- orthorhombic BaPd2Al5 (010) surface (space group Immm), 11.0 Å film: DFT-HSE06 theoretical band gap 0.00 eV